| formula | symmetry | case | functional | remark | result |
|---|---|---|---|---|---|
| magnesium bismuthide(0001) slab | R-3c | 17.2-Å-thick slab | WC | - | VBM depth below vacuum 5.05 eV |
| Ta5Rh(110) slab | P4/mmm | 4.6-Å-thick slab | r2SCAN meta-GGA | - | theoretical bandgap 0.00 eV |
| AgCo2NiF8 | Cmmm | - | r2SCAN+rVV10 | not the ground state | formation enthalpy -2.04 eV atom⁻¹ |
| Au3Ag7Sn | P3m1 | neutral native Sn interstitial (Sn_i), 33-atom supercell, elemental reference states | r2SCAN+SOC | doubtful: it includes the strain energy of another functional's geometry | defect formation energy -0.49 eV |
| NbMo2 | Fd-3m | - | r2SCAN meta-GGA | - | atomic volume 17.1 A^3/atom |
| ordered Cd0.875Hg0.125S0.75Te0.25 | P3m1 | neutral vacant S site (Va_S) (site 2 of 6), periodic cell with 48 atoms | HSE06 hybrid DFT | - | theoretical HOMO-LUMO energy gap ΔE_HL 0.172 eV |
| NbW3S3Se5 | Pm | - | GFN1-xTB (tight binding) | - | density of states within about 0.4 eV of the Fermi energy 0.335 states/eV per atom |
| wurtz-stannite Cu2CdSiSe4 | - | Ta dopant on a Cd site (Ta_Cd), 1/4 substitution | DFT (PBEsol) | - | substitution energy E_sub 2.81 eV |
| InGa3Al3N7 | R3m | neutral vacant Ga site (Va_Ga) (site 2 of 3), 42-atom supercell, elemental reference states | r2SCAN meta-GGA | - | defect formation energy 7.27 eV |
| SrInAlTe4 | - | (100) film, film thickness ~12 Å, plane indexed on the ordered lattice, S replacing the outermost Te atoms | r2SCAN meta-GGA | - | VBM depth below vacuum 5.77 eV |
| Cd2GeAs4 | Pnma | Pb dopant on a Ge site (Pb_Ge), 1/4 substitution | DFT-LDA | - | theoretical HOMO-LUMO energy gap ΔE_HL 0.000 eV |
| WRuNi2 | I-4m2 | (100) surface, 5.5 Å film | r2SCAN meta-GGA | - | surface energy γ 3.16 J/m2 |
| ordered K0.5Na0.5TlBr2 | P2/m | Pb dopant on a Tl site (Pb_Tl) (site 1 of 2), 1/8 substitution | HSE06 hybrid DFT | - | theoretical widest DOS gap near the Fermi level E_F 2.057 eV; theoretical HOMO-LUMO energy gap ΔE_HL 1.049 eV; net spin magnetic moment per cell 1 Bohr magnetons; maximum local spin moment 0.278 Bohr magnetons |
| NpSbTe | P4/nmm | neutral Te vacancy, 24-atom cell, from the pure elements | DFT-LDA | doubtful: it includes the strain energy of another functional's geometry | defect formation energy 3.57 eV |
| HfTi4C2N3(110) slab | I4mm | 6.5-Å-thick slab | r2SCAN meta-GGA | - | WF 3.03 eV |
| hafnium germanate(010) slab | Cmmm | 13.3-Å-thick slab | HSE06@PBE | - | theoretical bandgap 3.22 eV |
| HfTa2Si2 | P4/mbm | neutral vacant Si site (Va_Si), 40-atom supercell, elemental reference states | r2SCAN+SOC | - | defect formation energy 2.68 eV |
| Sr2LaCoMnO7 | I4mm | F dopant on an O site (F_O) (next to 1 Co and 1 Mn), 1/28 substitution | DFT (PBEsol) | - | substitution energy E_sub -1.41 eV |
| LiYMo3O8 | P3m1 | - | HSEsol | - | theoretical widest DOS gap near the Fermi level E_F 2.498 eV; theoretical HOMO-LUMO energy gap ΔE_HL 2.498 eV |
| ZnGeO3 | Pnma | (001) surface, 7.5 Å film | HSE06 hybrid DFT | - | E_vac − E_CBM 4.90 eV |
| TiVO4(010) slab | P2_1/m | 5.5-Å-thick slab | HSE06 hybrid DFT | - | magnetic moment 0.17 μB/atom |
| ordered Ge0.125Si0.875 | P1 | Sb dopant on a Si site (Sb_Si) (site 6 of 14), 1/28 substitution | HSE06 hybrid DFT | doubtful: it includes the strain energy of another functional's geometry | substitution energy E_sub 1.16 eV |
| GaAl6P4As3 | R3m | neutral antisite Ga on the P sublattice (Ga_P) (site 4 of 4), periodic cell with 42 atoms | DFT (PBEsol) | doubtful: the moment doesn't fit the electron count, so bands are partly filled on this k-mesh | net spin magnetic moment per cell 1.75 Bohr magnetons; maximum local spin moment 0.274 Bohr magnetons |
| ordered Sc0.2In0.8N | Cm | - | DFT (PBEsol) | - | v_t (polycrystal) 2.784 km s⁻¹; Debye temperature from elastic wave velocities 375.7 K |
| Sc2FeS4 | I4_1/amd | neutral Cu interstitial (Cu_i), periodic cell with 28 atoms | HSE06 hybrid DFT | - | density of states within about 0.4 eV of the Fermi energy 0.003 states/eV per atom; net spin magnetic moment per cell 15 Bohr magnetons; maximum local spin moment 3.453 Bohr magnetons |
| W6Fe7(10-11) slab | R-3m | 4.0-Å-thick slab | r2SCAN meta-GGA | - | magnetic moment 1.54 μB/atom |
| rhombohedral KNbO3 | R3m | Mg substituting for Nb, 14.3% Mg | OFR2 | doubtful: the moment doesn't fit the electron count, so bands are partly filled on this k-mesh | theoretical widest DOS gap near the Fermi level E_F 2.402 eV; theoretical HOMO-LUMO energy gap ΔE_HL 0.000 eV |
| Mn2AuC(11-20) slab | R-3m | 7.2-Å-thick slab | PBEsol+DMFT | - | maximum long-time d-shell magnetic moment in the paramagnetic phase 3.173 Bohr magnetons; highest instantaneous on-site magnetic moment of the d electrons 3.415 Bohr magnetons |
| Ba3ScPb2O9 | P-3m1 | neutral vacant Ba site (Va_Ba) (site 2 of 2), periodic cell with 30 atoms | r2SCAN meta-GGA | - | average outward breathing displacement of the defect's nearest neighbours 0.082 Å; maximum host-atom displacement 0.174 Å |
| CaSn2Se3(010) slab | C2/m | 12.7-Å-thick slab | r2SCAN meta-GGA | - | theoretical bandgap 0.73 eV |
| HfZrCS(11-20) slab | R3m | 8.4-Å-thick slab | r2SCAN meta-GGA | - | surface energy γ 2.41 J/m2 |
| Zr2InN(11-20) slab | R-3m | 9.8-Å-thick slab | vdW-DF3-opt2 | doubtful: it includes the strain energy of another functional's geometry | surface energy γ 1.81 J/m2 |